DFT results

formula; symmetry; method; result
BaCaHfSnO6; I-4; MACE-MPA-0+D3(BJ) (machine-learned potential); frequency of the highest optical mode at Γ in the computed cell 756.9 1/cm
ordered Al0.25Ga0.75P; P-43m; PBE; "frequency of the highest optical mode at Γ in the computed cell 417.4 1/cm; mixing energy relative to GaP and AlP in the F-43m structure 2.360 meV atom⁻¹"